r2SCAN+rVV10 gives Fm-3m Ag(100) on Pca21 PtGeSe(010) (remark: this method failed a lab check: work of separation) a work of separation of 1.32 J/m².
r2SCAN+rVV10 gives cubic Ca3PN(110) with a cubic Co2MnSi(110) overlayer (remark: this method failed a lab check: work of separation) a work of separation of 1.39 J/m².
r2SCAN+rVV10 gives the SnSe2/antimonene vdW heterojunction (remark: unreliable, as it has next to no gap) a binding energy of 12.83 meV/Å², a spacing of 3.601 Å and an interface dipole of 0.504 eV.
r2SCAN+rVV10 gives Pca21 HfO2(110) on Fm-3m Cs2ZrCl6(110) a work of separation of 0.43 J/m², a shortest distance across of 2.60 Å and an interface dipole of -0.16 eV.